Computed values

compound  symmetry  case  method  remark  result
InGa4As3Sb2  R3m  (11-20) surface, 8.4 Å film  DFT-r2SCAN  -  average distance from each atom to its closest neighbor 2.518 Å; slab thickness d between the centres of the outermost atoms 7.172 Å; minimum distance between any two atoms 2.423 Å
NaRhS2  P-3m1  -  DFT-PBEsol  -  volume per atom 18 Å³ per atom
BaAg2GeSSe3  P1  neutral Ag vacancy (site 1 of 2), 32-atom cell, from the pure elements  mBEEF  doubtful: it includes the strain energy of another functional's geometry  ΔEf 0.3 eV
CaBiO2I (100)  I4mm  4.0 Å film  optB86b-vdW  -  theoretical Eg (direct) 2.471 eV
γ-manganese dioxide (001)  C2/m  15.0 Å film  DFT-r2SCAN  not the ground state  specific surface energy 1.0 J m⁻²
CaPt2In  P63/mmc  (10-10) surface, 7.9 Å film  DFT-HSE06  doubtful  density of states within about 0.2 eV of the Fermi energy 0.343 states/eV per atom
CaMgIn (10-10)  P-62m  6.9 Å film  DFT-r2SCAN  -  specific surface energy 0.9 J m⁻²
RuZnSn4  I4/mcm  silver-for-ruthenium substitution (AgRu), 1 in 4  DFT-r2SCAN  -  ΔE_sub 2.4 eV